First-principles data

- AlN(101̄0) passivated with one NH₂ group on every outermost Al and one H atom on every outermost N, band of the symmetric C-H stretch of CH3 bonded to N (5 modes per cell) at the reacting site after the step N-H* + Hf(NMe2)4 → N-Hf(NMe2)3* + HNMe2, 0.9 nm² cell: r²SCAN+rVV10 (remark: noisy force constants; the product may have lower forms) Cartesian harmonic force constant k coupling the two atoms along their bond 26.4 eV/Å²